Simulation summary

Q: What does r2SCAN+rVV10 give for Cd<sub>2</sub>SnSiAs<sub>4</sub> (I-4) (T = 600 K)?
A: The a-axis κ<sub>ph</sub> within one 100 nm crystallite is 1.5 W m-1 K-1, the intragrain lattice thermal conductivity along b for a grain size of 100 nm is 1.5 W m-1 K-1 and the intragranular κ<sub>lat</sub> along the c axis (grain size 100 nm) is 1.3 W m-1 K-1.

Q: What does r2SCAN give for Ca<sub>5</sub>Si<sub>2</sub>N<sub>6</sub> (C2/c)?
A: The static k value is 21.3.